Simulation summary

When Cs2Na10Pt13Cu10 (C2/m, No. 12) is calculated with DFT-r2SCAN, the formation energy is -0.23 eV/atom. When Na13Ta3W2Se20 (Cc) is calculated with r2SCAN+rVV10, the density is 4.50 g/cm³, the energy above competing phases is 38 meV/atom and the cohesive energy is 3.91 eV/atom. When BeAl4B2O10 (P-1, No. 2) is calculated with DFT-r2SCAN, the formation energy is -3.00 eV/atom. When MgTe (P3m1) is calculated with r2SCAN+rVV10, the bulk modulus is 33 GPa. We ran DFT-r2SCAN on TaV13S26 (P-3, No. 147) and found that its density is 3.82 g/cm³, its energy above competing phases is 36 meV/atom, its cohesive energy is 4.72 eV/atom and its states at Fermi level is 0.19 per eV per atom. We ran r2SCAN+rVV10 on La4RhTe3 (Pm-3m, No. 221) and found that its formation energy is -1.41 eV/atom. We ran DFT-HSE06 on Ag4Bi2O5 (Pnna, No. 52) and found that its computed band gap is 2.94 eV. We ran r2SCAN+D4 on Sr3VSe5 (Pnma, No. 62) and found that its largest atomic moment is 0.95 μB, its magnetisation is 0.00 T and its lead of parallel spins over the best other order is -3 meV per magnetic atom. When Ca2RuH6 (Fm-3m, No. 225) is calculated with r2SCAN+rVV10, the shear modulus is 46 GPa and the Young's modulus is 111 GPa. We ran DFT-r2SCAN on Ti3SnC (Cmcm, No. 63) and found that its shear modulus is 86 GPa and its Young's modulus is 214 GPa. When Mg2PtO4 (P1, No. 1) is calculated with DFT-HSE06, the computed band gap is 2.75 eV. We ran DFT-PBEsol on CuAu8As (P-31m, No. 162) and found that its shear modulus is 22 GPa and its Young's modulus is 64 GPa.